First-principles data

Calculations on cubic NaAg2AlCl6 (Fm-3m) with HSE yield a density of 3.326 g/cm3, a mean nearest-neighbor separation of 2.568 Å, a cell parameter a of 9.849 Å and an average Cl-site bond length (first coordination sphere) of 2.298 Å.